{"compound": "SnS-type monolayer SnS", "system": "+2% in-plane biaxial strain, relaxed starting from a polar phase", "method": "r2SCAN+rVV10", "remark": "not checked against measurements", "shortest Sn–S interatomic distance for Sn with 5 neighbours [Å]": 2.57, "longest Sn–S bond length (5-fold coordinated Sn) [Å]": 3.40}